crystal	space group	theory	remark	magnetization M [Bohr magnetons per atom]
monoclinic Se6 Sn5	C2/m	r2SCAN	-	0.00
monoclinic Bi1 Li3 O6 Zn2	C2/m	r2SCAN	-	0.00
orthorhombic Lu2 S1 Se2	Immm	r2SCAN+rVV10	-	0.00
Zr2BS MAX phase	-	r2SCAN	-	0.00
rock-salt SrO	Fm-3m	r2SCAN	-	0.00
alumotantite (AlTaO4)	-	r2SCAN	-	0.00
Zn3BeTe4	P-43m	r2SCAN+rVV10	-	0.00
orthorhombic Cu1 Sb1 Se1	Pmn21	vdW-DF-cx	-	0.00
Zr2VMn3	P63/mmc	r2SCAN	the magnetic order is undecided	0.67
tetragonal Cu1 Hf1 Si2	P4/nmm	r2SCAN	-	0.00
trigonal Cd1 Mg1 S1 Se1	P3m1	HSEsol	-	0.00
monoclinic C5 Ca4 Co2 Ni1	C2/m	r2SCAN	the magnetic order is undecided	0.07
hexagonal Co3 Si1	P63/mmc	r2SCAN	-	0.99
pilsenite (Bi4Te3)	R-3m	r2SCAN+D4	-	0.00
rhombohedral Li1 O2 Sc1	R-3m	r2SCAN	-	0.00
orthorhombic Cu1 O2 Ti4	Cmcm	r2SCAN	-	0.00